Calculated properties

formula	space group	case	functional	remark	result
GeCl₄ + Al(C₂H₅)₃ → GeCl₃CH₂CH₃ + Al(C₂H₅)₂Cl (gas-phase ligand exchange)	-	-	PBE0-D3(BJ)//ωB97X-D3(BJ)	not checked against measurements	enthalpic barrier at 298 K from infinitely separated reactants along the singlet reaction path 35.3 kJ mol⁻¹
polar orthorhombic (Pca21) Hf0.5Zr0.5O2 with Gd on 6.25% of the cation sites and compensating vacancies on 1.56% of the O sites	-	(001) film at +1% biaxial strain, one quasi-random Hf15Zr15Gd2O63 cell, uniform polarization reversal with oxygen crossing the cation planes, through Pbcm	DFT (LDA)	the same calculation in r2SCAN+rVV10 missed its lab check; real films switch at far lower fields	Ec,int from the path's maximum slope, forward direction 17.0 MV/cm; intrinsic Ec from the steepest slope of the path (backward) 16.3 MV/cm
gas-phase reaction InBr3(NHMe2) → InBr3 + HNMe2	-	-	a collision-limit estimate on ωB97M-V//PBE0-D3(BJ)	not checked against measurements	upper limit of log10 k∞ (k∞ in s⁻¹) at 200 °C 3.3; upper limit of log10 k∞ (k∞ in s⁻¹) at 300 °C 5.9; upper limit of log10 k∞ (k∞ in s⁻¹) at 400 °C 7.8
amorphous In-Ga-Zn-O (In:Ga:Zn = 1:1:2)	-	O atom (neighbours Zn at 1.88 Å (which has 4 O), Zn at 1.94 Å (4 O), Zn at 2.00 Å (4 O); 1.52 Å from the defect) at an O vacancy holding one H (charge -1; as H on metal; the missing O was bonded to 1 Ga and 2 Zn; nearest metals Zn at 1.6 Å, Zn at 1.9 Å, Ga at 2.0 Å, Zn at 2.9 Å and Ga at 3.3 Å)	LAK on r2SCAN geometries	such values missed their lab check; a learned potential made the glass; it may ionize in a larger cell; metals trap two of the electrons, and in HSE06 such forms are almost never as stable as charge +1	¹⁷O NMR quadrupolar coupling parameter C_Q 4.89 MHz; electric field gradient asymmetry parameter 0.40
t-HfO₂:Mg (P42/nmc) with 3.12% Mg on the cation sublattice and 1.56% charge-compensating V_O on the O sublattice	-	εxx = εyy = -1% referred to the polar phase's (111) plane, this phase's own lowest-energy orientation, one SQS realization, Hf₃₁MgO₆₃	DFT-r2SCAN	not checked against measurements; the tetragonal cell is distorted, and is tetragonal only on average	tr(ε∞)/3 4.66
Mg–Sb pair (neutral atoms, isolated)	-	lowest state found, E_int/Vnn, with Vnn the nuclear repulsion energy	scalar-relativistic r2SCAN	not checked against measurements	screening function of the repulsive pair potential at 0.2 Å 0.247; screening function of the repulsive pair potential at 0.25 Å 0.190; screening function of the repulsive pair potential at 0.3 Å 0.151; screening function of the repulsive pair potential at 0.35 Å 0.123; screening function of the repulsive pair potential at 0.45 Å 0.0810; screening function of the repulsive pair potential at 0.5 Å 0.0663
gaseous GaF3(SMe2)	-	name: (dimethyl sulfide)trifluorogallium	ωB97M-V without VV10//ωB97X-D3(BJ)	not checked against measurements	mean static electronic polarizability volume α′ 10.6 Å^3
Al(CH₃)F₂* → Al(CH₃)F* + F* on Mo(110)	-	-	harmonic transition-state theory on rev-vdW-DF2	this method missed its lab check on barriers	base-10 logarithm of the forward reaction rate constant in s⁻¹ at 200 °C 7.2; base-10 logarithm of the forward reaction rate constant in s⁻¹ at 300 °C 8.2; base-10 logarithm of the forward reaction rate constant in s⁻¹ at 400 °C 9.0; log10 kb (s⁻¹ per site, unit coverages) at 300 °C 11.8; log10 of the reaction probability per gas-surface collision at 300 °C 0.0
the reaction RhCl3* + Zn* → RhCl2* + ZnCl* on Rh(111)	-	-	harmonic transition-state theory on r2SCAN+rVV10//rev-vdW-DF2	the same calculation in rev-vdW-DF2 missed its lab check on barriers; the slab's lower magnetic state isn't used	log10 of the forward rate coefficient in s⁻¹ per surface site at 200 °C, for unit coverages of the reactants 12.0; log10 of the forward rate coefficient in s⁻¹ per surface site at 300 °C, for unit coverages of the reactants 12.1; log10 of the forward rate coefficient in s⁻¹ per surface site at 400 °C, for unit coverages of the reactants 12.2; log10 kb (s⁻¹ per site, unit coverages) at 300 °C 10.2
Cu(110) slab, initially bare, with O surface coverage of 22.3 atoms per square nanometre	-	reaction H2O(g) → O(surface) + H2(g), surface unit cell of 0.72 nm²	RPBE//r2SCAN+rVV10	r2SCAN+rVV10 missed its lab check; a rebuilt layer, which a real surface needn't reach; r2SCAN+rVV10's magnetism here may be an artefact	average ΔE of reaction over the coverage range from zero to the present coverage 1.41 eV
MnP-type PtSi(010) carrying a lone N adsorbate in every surface cell	-	surface unit cell of area 134 Å²	r2SCAN + Boltzmann transport	this method missed its lab check on pure metals	fraction of drift momentum lost in surface scattering, 1 - p (0 if specular) 0.702; excess resistivity × film thickness per surface, thick-film limit, mean over current directions 20.42 μΩ cm nm; Δρ·d per surface, thick-film limit, I ∥ [100] 20.37 μΩ cm nm; Δρ·d per surface, thick-film limit, I ∥ [001] 20.47 μΩ cm nm; effective diffuse-scattering area per defect 52.8 Å²; ρt (defective) − ρt (clean), scaled to an areal defect density of 1 nm⁻² 15.36 μΩ cm nm
zinc blende AlN with Sc on 8.33% of the cation sites	-	stress-free, one quasi-random Al44Sc4N48 cell	DFT-r2SCAN	not checked against measurements	ΔE vs. wurtzite (B4) 60.5 meV per formula unit
decomposition of surface-bound Al(C₂H₅)Cl to surface-bound AlCl and C₂H₅ on aluminum-terminated Al₃Ti(110)	-	-	harmonic transition-state theory on optB88-vdW//rev-vdW-DF2	the same calculation in rev-vdW-DF2 missed its lab check on barriers	base-10 logarithm of the forward reaction rate constant in s⁻¹ at 200 °C 8.0; base-10 logarithm of the forward reaction rate constant in s⁻¹ at 300 °C 8.8; base-10 logarithm of the forward reaction rate constant in s⁻¹ at 400 °C 9.3; log10 kb (s⁻¹ per site, unit coverages) at 300 °C 12.2
aqueous [Cu(NCS)(H2O)3]	-	distorted tetrahedral, singlet, ligand bound by 1 N; ligand, in any protonation state: thiocyanate	ωB97M-V/SMD//B3LYP-D4 with no outer waters	-	Wiberg bond index between Cu and the ligand N atom 0.30; Wiberg bond index (WBI) of the Cu–water bond 0.08
monoclinic HfO2(001) between Ti3AlC(001) electrodes	-	O atom (bonded to 3 Hf at 2.05 to 2.19 Å and 1 La at 2.55 Å; bonded to the added La; 4.2 Å into the monoclinic HfO2(001) from the electrode's outer plane) at La on Hf's site (2.8 Å into the monoclinic HfO2(001) from the electrode's outer plane) in a stack	PBEsol ΔSCF on r2SCAN geometries	atoms' shifts narrowly missed their lab check; one small model of the interface; the stack's own moments are left out	O 1s BE shift vs. the same atom without the defect -0.28 eV; initial-state contribution to the O 1s core-level shift relative to the same atom without the defect -0.28 eV; O 1s chemical shift due to final-state effects, relative to the same atom in the defect-free system 0.00 eV
Ta(NtBu)(NEt2)3 adsorbed on hydroxylated monoclinic HfO2(-111), with 2.3 terminal OH, 2.3 bridging OH and 2.3 H2O per nm²	-	non-dissociative adsorption, θ = 0.57 nm⁻²	r2SCAN+rVV10	not checked against measurements	E_slab+ads − E_slab − E_ads,free -1.35 eV
net deposition reaction NbBr₅ (g) + 13⁄2 SiH₃Cl (g) -> NbSi₂ (s) + 5⁄4 SiBr₄ (g) + 13⁄4 SiH₂Cl₂ (g) + 13⁄2 H₂ (g)	-	-	r2SCAN+rVV10//rev-vdW-DF2	this method missed its lab check, putting depositions too far uphill	electronic reaction energy ΔEr -2.33 eV; reaction free energy ΔG(T = 200 °C, pi = 1 bar for each gas) -3.98 eV; reaction free energy ΔG(T = 300 °C, pi = 1 bar for each gas) -4.29 eV; reaction free energy ΔG(T = 400 °C, pi = 1 bar for each gas) -4.60 eV
clean (0001) facet of Ru	-	tricarbonyl(trimethylenemethane)ruthenium adsorbed on a full inhibitor layer of isopropanol (bound by iPrOH → C3H7O* + ½ H2; 3.8 per nm²), less one molecule per cell,, 1.57 nm² supercell, gas pressure 10 Pa	transition-state theory on optB88-vdW//r2SCAN+rVV10	not checked against measurements; the inhibitors move aside, over an unknown barrier; with estimated vibrations	log10 of the equilibrium site occupancy (fraction of sites) by the intact molecule at 250 °C, neglecting reactions 0.0
Ca–Rh pair (neutral atoms, isolated)	-	lowest-energy electronic solution found, head-on encounter, energy as ECM	scalar-relativistic PBE0	not checked against measurements	distance of closest approach at 1 eV 1.665 Å; distance of closest approach at 3 eV 1.587 Å; distance of closest approach at 10 eV 1.440 Å; distance of closest approach at 30 eV 1.255 Å; distance of closest approach at 100 eV 1.016 Å; distance of closest approach at 300 eV 0.803 Å
c-elemental silicon	-	Ir interstitial, M_tot = 1 μ_B at q = 0, M_tot = 0 μ_B at q = -1	DFT-r2SCAN	such energies were too low in their lab check	vertical PL energy, conduction band electron captured by the defect at q = 0 0.21 eV; optical ionization energy (vertical) for electron detrapping from charge -1 0.50 eV; vertical photoluminescence energy for hole capture at charge -1 0.27 eV; vertical absorption energy for exciting a valence band electron to the defect at charge 0 0.56 eV
Al substituting for Si at the Σ5 (310)[001] symmetric tilt grain boundary in fluorite CoSi₂	-	segregation site: most open Si, boundary area per solute atom = 0.89 nm²	DFT-r2SCAN	not checked against measurements	segregation energy relative to a substitutional site in bulk CoSi₂ (negative = favorable segregation) -0.06 eV
amorphous In-Ga-Zn-O (In:Ga:Zn = 4:1:1)	-	O atom (neighbours Ga at 1.85 Å (which has 4 O), In at 2.16 Å (6 O), In at 2.16 Å (5 O); 2.09 Å from the defect) at an O vacancy (charge +2; the missing O was bonded to 2 In and 1 Ga; nearest metals In at 2.1 Å, In at 2.2 Å, Ga at 2.2 Å, In at 3.2 Å and In at 3.9 Å)	r2SCAN ΔSCF	not checked against measurements; a learned potential made the glass; without the cell's charged background, about 0.2 eV higher per unit of positive charge	O 1s core-level binding energy shift relative to the O average in the defect-free film 0.56 eV
formation of the RuBr(CO)₂⁺/Br⁻ ion pair in electron collisions with free RuBr₂(CO)₂ molecules	-	-	ωB97M-V//ωB97X-D3(BJ)	not checked against measurements	minimum energy thermochemically required for the reaction at 0 K 7.67 eV
dinickel silicide (Ni₂Si)	No. 62	randomly placed Si vacancies, defect-to-lattice-site ratio 6.2:100, corresponding to 19% of the silicon positions	LDA on PBEsol geometries	-	electronic density of states at the Fermi energy, N(EF) 0.51 states/(eV atom)
reactant complex of the gas-phase ligand exchange SiH3N(CH3)2 + Al(CH3)3 → SiH3CH3 + Al(N(CH3)2)(CH3)2	-	spin singlet	PW6B95-D3(BJ)//ωB97X-D3(BJ)	not checked against measurements	enthalpy change from the free reactants at 298 K -91.6 kJ mol⁻¹
titanium(IV) carbide (TiC)	No. 225	Au diffusing by the vacancy mechanism, substitutional on the C site, paired with V_C	PBEsol on r2SCAN geometries	the same calculation in r2SCAN missed its lab check	activation energy of diffusion at a fixed vacancy concentration 2.92 eV
t-Hf₀.₅Zr₀.₅O₂:Sc (P42/nmc) with 6.25% Sc on the cation sublattice and 1.56% charge-compensating V_O on the O sublattice	-	fully relaxed, single Hf₁₅Zr₁₅Sc₂O₆₃ SQS	r2SCAN+rVV10	-	effective coordination number around O 3.4; average first-shell bond length of O 2.148 Å
Ag	Fm-3m	Al on Ag's site at the intrinsic stacking fault on (111), relative to its site in the bulk	r2SCAN (VASP)	not checked against measurements	relative energy of the site with local hexagonal stacking at a distance of 1.2 Å from the middle of the fault -0.016 eV; E_seg (cubic stacking, 3.6 Å from the fault midplane) 0.002 eV; E_seg (cubic stacking, 5.9 Å from the fault midplane) 0.003 eV; E_seg (cubic stacking, 10.7 Å from the fault midplane) 0.000 eV
amorphous In-Ga-Zn oxide (In:Ga:Zn = 2:1:2)	-	O atom (bonded to 2 In, 1 Ga and 1 Zn; 3.44 Å from the defect) at an O vacancy holding two H (charge 0; as two H on metals; the missing O was bonded to 2 In and 2 Zn; nearest metals In at 2.2 Å, In at 2.2 Å, Zn at 2.6 Å, Zn at 3.1 Å and In at 3.7 Å)	LAK on r2SCAN geometries	such values missed their lab check; a learned potential made the glass	¹⁷O NMR quadrupolar coupling parameter C_Q 0.94 MHz
Y-doped m-ZrO₂ (P21/c, 6.25% cation substitution, charge-compensating vacancies at 1.56% of O sites, dopants sequentially filling neighboring cation planes normal to the polar-phase b axis)	-	no external stress, supercell composition Zr₃₀Y₂O₆₃	DFT-PBEsol	-	average clamped static dielectric constant 20.4; tr(ε∞)/3 5.21; lowest eigenvalue of the clamped static dielectric tensor 16.9; intermediate principal static dielectric constant at constant strain 21.3; largest principal static dielectric constant at fixed strain 22.9
amorphous Al₂O₃ with 7.2 OH per 100 Å² of surface	-	reaction [C2H5O]* + HfCl4 → Cl* + [C2H5O]HfCl3 at a full inhibitor layer of ethanol (bound by EtOH + OH* → C2H5O* + H2O; 5.4 per nm²), less one molecule per cell,, 1.11 nm² supercell, gas pressure 10 Pa	transition-state theory on optB88-vdW//r2SCAN+rVV10	not checked against measurements; from a constrained structure, not a true saddle; one patch of a glass that a learned potential made; the products lie above the transition state; the slab has a lower form; with estimated vibrations	log10 of the site-normalised net rate (s⁻¹) at 150 °C, parallel reactions not considered -2.6; log10 of the site-normalised net rate (s⁻¹) at 250 °C, parallel reactions not considered 1.6; log10 of the site-normalised net rate (s⁻¹) at 350 °C, parallel reactions not considered 2.8
gas-phase dissociation BCl2(OtBu) → BCl2 + OtBu	-	-	r2SCAN-D4//ωB97X-D3(BJ)	not checked against measurements	ΔE_diss(0 K) 5.46 eV